First-principles data

Within HSE06-D3(BJ)//r²SCAN+rVV10, the ligand transfer F* + SiHCl(CH3)2 → H* + SiFCl(CH3)2, which hands H to a top In atom (originally bonded to 3 O and 3 F) on fluorinated bixbyite In2O3(111), with 3.4 F per nm² (1.78 nm² cell) (remark: r2SCAN+rVV10 missed its lab check on barriers; the reagent may bind far more strongly at the surface's O) is found to have an activation energy from the adsorbed state of 0.89 eV and an Ea,overall (largest rise from any state to a later one, incl. desorption) of 0.89 eV.
Within HSE06-D3(BJ)//r²SCAN+rVV10 with a CCSD(T) cluster correction, the reaction GeH3SiH3(g) + H* → SiH3* + GeH4(g) (exchange with a surface group; the molecule's Si atom gives one of its own H atoms to the leaving group, and takes the surface's) at a surface Ge atom next to Si on H:Si(001)-2×1 (2.36 nm² cell) (remark: not checked against measurements) is found to have an activation energy from the adsorbed state of 2.21 eV, a relative energy of the TS (separated reactants = 0) of 1.71 eV, an activation barrier for the reverse reaction, starting from the adsorbed products of 2.29 eV and an overall ΔE‡ including the desorption step (greatest rise from any state to any that follows it) of 2.21 eV.
The reaction N-H* + Sn(tBu)(NMe2)3 → N-Sn(tBu)(NMe2)2* + HNMe2 (first ligand exchange) on β-Si3N4(0001) slab with 6.0 NH2 and 6.0 NH surface sites per nm² (1.50 nm² cell) was studied in RPBE//r²SCAN+rVV10 (remark: r2SCAN+rVV10 missed its lab check on barriers), where its activation energy from the adsorbed state equals 1.98 eV, its relative energy of the TS (separated reactants = 0) equals 2.41 eV and its activation barrier for the reverse reaction, starting from the adsorbed products equals 0.03 eV.
Within rev-vdW-DF2//r²SCAN+rVV10, the reaction O-Zr(C5H5)(NMe2)2* + H2O → O-Zr(C5H5)(NMe2)(OH)* + HNMe2 (co-reactant's ligand exchange; following O-H* + ZrCp(NMe2)3 → O-Zr(C5H5)(NMe2)2* + HNMe2; the grafted Zr is bonded to two O of the surface) on amorphous InGaZnO4 with 6.9 OH per nm² (1.16 nm² cell) (remark: r2SCAN+rVV10 missed its lab check on barriers; a higher saddle may lie on the way; a lower path may exist; one patch of a glass that a learned potential made; the saddle may be that of another motion) is found to have an activation energy from the adsorbed state of 0.74 eV, a saddle-point energy relative to the separated reactants of -0.14 eV and an Ea,rev (from adsorbed products) of 0.87 eV.
The ligand transfer F* + BCl3 → Cl* + BFCl2, which hands Cl to a top Zn atom (originally bonded to 4 F and 1 O; already with 1 Cl in place of as many F) on F-terminated wurtzite ZnO(10-10) with 11.9 F/nm² (1.34 nm² cell) was studied in ωB97M-V//r²SCAN+rVV10 (remark: r2SCAN+rVV10 missed its lab check on barriers; a barrierless path may exist; the saddle covers only part of the step; the surface is metastable, as it has a lower form), where its activation barrier relative to the initial state equals 0.05 eV, its transition-state energy vs. reactants at infinite separation equals -0.49 eV and its reverse activation barrier relative to the adsorbed products equals 1.02 eV.
Within HSE06-D3(BJ)//r²SCAN+rVV10, the reaction SiH2CH3* → SiH(CH3)* + H* (decomposition of an adsorbed fragment; the group's H moves to a surface Ge atom that is bonded to its site, and its Si atom bonds to a surface Ge atom that is bonded to its site) at neighbouring atoms of two dimers in one row (Ge-SiH2CH3 and Ge-H) on (001)-(2×1) surface of Ge, clean away from the reaction site (2.56 nm² cell) (remark: r2SCAN+rVV10 missed its lab check on barriers; a state with two lone dangling bonds may have a lower, spin-polarized form; the reference surface relaxed to a lower form) is found to have an E_act of 0.61 eV and a backward reaction barrier of 0.42 eV.
The reaction Fe(CO)5 → Fe(CO)4* + CO (neutral ligand's displacement) on α-cristobalite SiO2(101) with 4.9 single silanols per nm² (1.63 nm² cell) was studied in HSE06-D3(BJ)//r²SCAN+rVV10 (remark: not checked against measurements), where its activation energy from the adsorbed state equals 1.64 eV, its saddle-point energy relative to the separated reactants equals 1.06 eV, its Ea,rev (from adsorbed products) equals 0.48 eV and its Ea,overall incl. desorption (largest energy increase from any state to a later one) equals 1.64 eV.
Within rev-vdW-DF2//r²SCAN+rVV10, the ligand transfer Cl* + Sn(acac)2 → acac* + SnCl(acac), which hands acac to a top Zn atom (originally bonded to 4 Cl) on δ-ZnCl2(100) (1.82 nm² cell) (remark: r2SCAN+rVV10 missed its lab check on barriers; a lower path may exist; no saddle was found) is found to have an activation energy from the adsorbed state of 1.05 eV.
Within HSE06-D3(BJ)//r²SCAN+rVV10, the ligand transfer F* + Ga(CH3)3 → CH3* + GaF(CH3)2, which hands CH3 to a top Zr atom (originally bonded to 6 F) on (100) surface of β-ZrF4 (1.54 nm² cell) (remark: r2SCAN+rVV10 missed its lab check on barriers; a higher saddle may lie on the way; a lower path may exist) is found to have an activation energy from the adsorbed state of 0.14 eV, a transition-state energy vs. reactants at infinite separation of -0.69 eV and a reverse activation barrier relative to the adsorbed products of 0.20 eV.
The etch step *TiBr3 + HBr(g) → *TiBr3-Br + H (on 1 O), where Br is shared with Ti (HBr splitting its H-Br bond; once the site has reacted with 3 HBr) on pristine anatase TiO2(001) (1.28 nm² cell) was studied in ωB97M-V//r²SCAN+rVV10 (remark: not checked against measurements; a higher saddle may lie on the way; the saddle covers only a later part of the step; the surface is metastable, as it has a lower form), where its activation barrier from an intermediate equals 1.23 eV and its transition-state energy vs. reactants at infinite separation equals 0.14 eV.
Within RPBE//r²SCAN+rVV10, the etch step (*Ge)SiCl3 + *Si-Cl → *Ge-*Si + SiCl4(g), where the two that stay were already bonded before the step (SiCl4 leaving, with a neighbour's Cl; once the site has reacted with 2 Cl2; Ge in place of two of the site's Si neighbours) on silicon (100)-(2×1) with a single chlorine on each dimer atom (1.18 nm² cell) (remark: r2SCAN+rVV10 missed its lab check on barriers; includes the strain of a crowded layer) is found to have an activation barrier from an intermediate of 0.03 eV, a reverse activation barrier relative to the adsorbed products of 1.80 eV and an Ea,overall (largest rise from any state to a later one, incl. desorption) of 0.03 eV.
The etch step *ZrBr + HBr(g) → *ZrBr-Br + H (on 1 O), where Br is shared with Zr (HBr splitting its H-Br bond; once the site has reacted with 1 HBr) on clean (-111) facet of m-ZrO2 (1.33 nm² cell) was studied in r²SCAN+rVV10 (remark: not checked against measurements; a barrierless path may exist; a higher saddle may lie on the way; the saddle covers only a later part of the step), where its activation barrier from an intermediate equals 0.32 eV and its transition-state energy vs. reactants at infinite separation equals -0.43 eV.
Within RPBE//r²SCAN+rVV10, the reaction H2(g) + CH3* → H* + CH4(g) (exchange with a surface group; the molecule's H atom bonds to the surface group's C atom, and the rest of the molecule stays on the surface) at a surface Ga atom on otherwise uncovered (110) surface of GaSb (a neighbouring Sb bears H, 1.58 nm² cell) (remark: not checked against measurements) is found to have an activation energy from the adsorbed state of 1.56 eV, a saddle-point energy relative to the separated reactants of 1.62 eV, an Ea,rev (from adsorbed products) of 1.79 eV and an Ea,overall incl. desorption (largest energy increase from any state to a later one) of 1.62 eV.
Within ωB97M-V//r²SCAN+rVV10, the reaction O-H* + O-HfCl3* → (O)2HfCl2* + HCl (later ligand exchange; following O-H* + HfCl4 → O-HfCl3* + HCl; the grafted Hf is bonded to two O and one OH of the surface) on amorphous Ta2O5 with 4.7 OH per nm² (1.27 nm² cell) (remark: r2SCAN+rVV10 missed its lab check on barriers; may be largely strain; one patch of a glass that a learned potential made) is found to have an E_act of 1.09 eV, a reverse barrier (largest rise from a minimum to a saddle) of 0.26 eV and an Ea,overall incl. desorption (largest energy increase from any state to a later one) of 1.15 eV.
The reaction H2Se(g) → SeH* + H* (dissociative adsorption; SeH goes to the Ga atom and H to the As atom) at two bonded surface atoms (bare Ga and bare As) on clean (110) surface of GaAs (1.35 nm² cell) was studied in ωB97M-V//r²SCAN+rVV10 (remark: r2SCAN+rVV10 missed its lab check on barriers), where its activation energy from the adsorbed state equals 0.95 eV, its saddle-point energy relative to the separated reactants equals 0.22 eV and its backward reaction barrier equals 1.33 eV.
The reaction CH3* + H* → CH2* + H2(g) (elimination from an adsorbed fragment; the group's H leaves with the other site's H) at two neighbouring atoms of a step's edge (C-CH3 and C-H) on 4H-SiC(0001) with single-bilayer steps and hydrogen passivation everywhere but the reaction site (2.62 nm² cell) was studied in RPBE//r²SCAN+rVV10 (remark: not checked against measurements; a lower path may exist; the saddle may be that of another motion), where its E_act equals 3.89 eV and its Ea,rev (from adsorbed products) equals 0.37 eV.
Within HSE06-D3(BJ)//r²SCAN+rVV10, the reaction CH3* + H* → CH4(g) (recombinative desorption) at two bonded surface atoms (In-CH3 and P-H) on otherwise clean InP(111)A-2×2 (1.80 nm² cell) (remark: r2SCAN+rVV10 missed its lab check on barriers; a higher saddle may lie on the way) is found to have an E_act of 1.78 eV and an Ea,rev (from adsorbed products) of 2.20 eV.
Within rev-vdW-DF2//r²SCAN+rVV10, the reaction Si3H8(g) + H* → SiH3* + Si2H6(g) (exchange with a surface group; the two bonds swap partners) at a surface Sn atom next to Ge on H-covered Ge(001)-2×1 (2.56 nm² cell) (remark: not checked against measurements) is found to have an activation energy from the adsorbed state of 1.60 eV, a saddle-point energy relative to the separated reactants of 1.20 eV, an Ea,rev (from adsorbed products) of 1.90 eV and an Ea,overall incl. desorption (largest energy increase from any state to a later one) of 1.60 eV.
Within RPBE//r²SCAN+rVV10, the reaction Si2H6 → SiH3* + SiH3* (dissociative adsorption) on m-HfO2(-111) surface, adsorbate-free (1.31 nm² cell) (remark: r2SCAN+rVV10 missed its lab check on barriers; a barrierless path may exist; a higher saddle may lie on the way) is found to have an Ea as the largest rise from a minimum to a saddle point of 0.33 eV, a relative energy of the TS (separated reactants = 0) of 0.74 eV, a reverse barrier, largest rise from a minimum to a saddle of 0.77 eV and an overall energy barrier (largest rise from any state to a subsequent one) of 0.74 eV.
Within r²SCAN+rVV10, the reaction NMe2* → MeN=CH2* + H* (ligand's decomposition on a metal; following HNMe2 → NMe2* + H) on clean Cu(111) (0.88 nm² cell) is found to have an E_act of 1.02 eV and a backward reaction barrier of 0.85 eV.
Within rev-vdW-DF2//r²SCAN+rVV10, the ligand transfer F* + PCl3 → Cl* + PFCl2, which hands Cl to a top Li atom (originally bonded to 5 F) on (100)-oriented LiF surface (1.18 nm² cell) (remark: r2SCAN+rVV10 missed its lab check on barriers; the products lie above the transition state; the saddle covers only part of the step) is found to have an activation energy from the adsorbed state of 1.44 eV and a transition-state energy vs. reactants at infinite separation of 1.11 eV.
Within HSE06-D3(BJ)//r²SCAN+rVV10, the reaction Ga(CH3)2* → GaCH3* + CH3* (decomposition of an adsorbed fragment; the group's CH3 moves to a surface In atom that is three or more bonds from its site, and its Ga atom bonds to a surface N atom that is two bonds from its site) at two bonded surface atoms (In-H and N-Ga(CH3)2) on otherwise uncovered (10-10) surface of InN (1.61 nm² cell) (remark: r2SCAN+rVV10 missed its lab check on barriers) is found to have an E_act of 0.46 eV and a backward reaction barrier of 0.44 eV.
The reaction Cl* + H* → HCl (ligand's removal by adsorbed hydrogen; following HCl → Cl* + H*) on clean Co(0001) (0.84 nm² cell) was studied in r²SCAN+rVV10 (remark: not checked against measurements), where its E_act equals 2.03 eV, its Ea,rev (from adsorbed products) equals 0.01 eV and its Ea,overall incl. desorption (largest energy increase from any state to a later one) equals 2.30 eV.
Within r²SCAN+rVV10, the reaction O-H* + TiCl4 → O-TiCl3* + HCl (first ligand exchange) on hydroxylated hexagonal-phase La2O3 (0001) (OH coverage = 10.0 nm⁻²) (1.20 nm² cell) (remark: this method missed its lab check on barriers; other bonds change too; the products lie above the transition state; the saddle covers only part of the step) is found to have an activation energy from the adsorbed state of 0.86 eV.
The reaction Si-C + CH3OH → Si-OCH3 + H-C of one molecule with one Si-C bond in SiOCN glass (H atomic fraction 11%, model stoichiometry Si40O40N18C10H14) (at the bond with the lowest transition state found) was studied in PBE0-D3(BJ) on r²SCAN+rVV10 geometries (remark: barely checked against measurements; the glass is a bond-switching model; probably about 0.2 eV too low, to judge by coupled cluster on molecules), where its activation barrier ΔE‡ referenced to the molecule's most stable precursor state at the bond equals 0.12 eV.
The reaction PH2* → PH* + H* (decomposition of an adsorbed fragment; the group's H moves to a surface Al atom that is two bonds from its site, and its P atom bonds to a surface As atom that is three or more bonds from its site) at two bonded surface atoms (Al-PH2 and As-H) on AlAs(110) slab, otherwise clean (1.36 nm² cell) was studied in rev-vdW-DF2//r²SCAN+rVV10 (remark: r2SCAN+rVV10 missed its lab check on barriers; a lower path may exist), where its barrier height ΔE‡ equals 1.45 eV and its ΔE‡_rev equals 0.85 eV.
Within r²SCAN on r²SCAN+rVV10 geometries, the reaction Si-O + NH3 → Si-NH2 + H-O of one molecule with one Si-O bond in glassy Zn2SiO4 (at one 1.65 Å bond picked for a low product, with the attacked Si bonded to 4 O, and the leaving O to 1 Si and 2 Zn at angles of 119° and 123° to the bond) (remark: barely checked against measurements; a learned potential made the glass; other bonds change too; probably about 0.2 eV too low, to judge by coupled cluster on molecules; the search is unsure in glasses with a metal; includes the molecule's move from another atom, where it may react more easily) is found to have an activation barrier ΔE‡ referenced to the molecule's most stable precursor state at the bond of 0.35 eV.
Within HSE06-D3(BJ)//r²SCAN+rVV10, the ligand transfer F* + AlCl(CH3)2 → Cl* + AlF(CH3)2, which hands Cl to a top Y atom (originally bonded to 8 F) on (010)-oriented YF3 surface (1.66 nm² cell) (remark: r2SCAN+rVV10 missed its lab check on barriers; a higher saddle may lie on the way; a lower path may exist) is found to have an activation energy from the adsorbed state of 0.37 eV, a transition-state energy vs. reactants at infinite separation of -1.22 eV, a reverse activation barrier relative to the adsorbed products of 0.81 eV and an Ea,overall (largest rise from any state to a later one, incl. desorption) of 1.88 eV.
Within r²SCAN on r²SCAN+rVV10 geometries, the reaction Si-H + NH3 → Si-NH2 + H2 of one molecule with one Si-H bond in hydrogenated a-Si containing 10 atomic percent hydrogen (represented by H12Si108) (at one 1.5 Å bond picked as typical, with the attacked Si bonded to H at 1.50, Si at 2.33, Si at 2.35 and Si at 2.48 Å, and the leaving H to 1 Si) (remark: barely checked against measurements; a learned potential made the glass; other bonds change too; probably about 0.2 eV too low, to judge by coupled cluster on molecules; the highest of 2 saddles; the molecule is no longer intact at the start) is found to have an activation barrier ΔE‡ referenced to the molecule's most stable precursor state at the bond of 0.50 eV.
The etch step H2O2(g) → H2O (near the surface, with no covalent bond to it) + O (on a further C and a further H), with the surface's C-H parted (the first reaction of H2O2 near the C-C dimer bond of (*C)2(*CH)CH) on diamond(100)-(2×1):H, one H on each dimer atom (1.01 nm² cell) was studied in ωB97M-V//r²SCAN+rVV10 (remark: r2SCAN+rVV10 missed its lab check on barriers; another bond may react more easily), where its activation energy from the adsorbed state equals 2.01 eV, its transition-state energy vs. reactants at infinite separation equals 1.82 eV, its backward reaction barrier equals 5.02 eV and its overall barrier (largest rise from any state to a later one) equals 2.01 eV.
Within r²SCAN+rVV10, the reaction O-H* + Ni(acac)2 → O-Ni(acac)* + Hacac (first ligand exchange) on (0001)-oriented α-Al2O3 with a hydroxylated surface, 15.3 bridge-bonded OH per nm² (1.37 nm² cell) (remark: this method missed its lab check on barriers; a spin crossing wasn't calculated; a structure isn't fully relaxed) is found to have an activation energy from the adsorbed state of 0.95 eV and an Ea,overall incl. desorption (largest energy increase from any state to a later one) of 1.83 eV.
The etch step (*NH)2(*O)Si(OH) + HF(g) + H2O(g) → (*NH)2(*O)SiF + H2O(g) + H2O(g) (HF replacing OH, with H2O as the proton's relay) on amorphous Si2N2O with 1.7 NH2, 3.4 OH and 3.4 NH per nm² (at the Si that starts bonded to O at 1.62, O at 1.66, N at 1.70 and N at 1.73 Å, whose 1.62 Å bond breaks, 1.18 nm² cell) was studied in rev-vdW-DF2//r²SCAN+rVV10 (remark: r2SCAN+rVV10 missed its lab check on barriers; a higher saddle may lie on the way; its edge-sharing tetrahedra may be unusually reactive; one patch of a glass that a learned potential made; one site of one small amorphous model; the saddle may be that of another motion; the surface is metastable, as it has a lower form), where its activation energy from the adsorbed state equals 1.26 eV, its relative TS energy (separated reactants = 0) equals -0.32 eV, its Ea,rev (from adsorbed products) equals 0.65 eV and its effective activation energy Ea,eff (largest rise from any state to any subsequent state, desorption included) equals 1.34 eV.